DFT results

C4H7LiO6 (P21/c)
functional: r2SCAN+rVV10
average Bader volume of Li: 3.2 Å3
average Bader volume of H: 2.9 Å3
average Bader volume of C: 7.7 Å3
average Bader volume of O: 16.9 Å3

CsTl2PBr6 (R3m)
functional: r2SCAN+rVV10
atomic volume: 37.4 Å³ per atom